Simulation summary

CuSO4 (P-42c), (101) surface, 11.8 Å film
functional: PBEsol
E_vac − E_F: 7.23 eV

(10-10) Mo2CoNi2Si4 surface (P-3m1, No. 164), 6.5 Å thick
functional: r2SCAN
E_vac − E_F: 4.75 eV

(111) Rh3Ni surface (Pm-3m, No. 221), 6.4 Å thick
functional: LDA
remark: doubtful
E_vac − E_F: 5.33 eV

V4MoMn5 (P4/mmm), (101) surface, 11.2 Å film
functional: PBEsol
remark: doubtful: the cell isn't fully relaxed
E_vac − E_F: 4.02 eV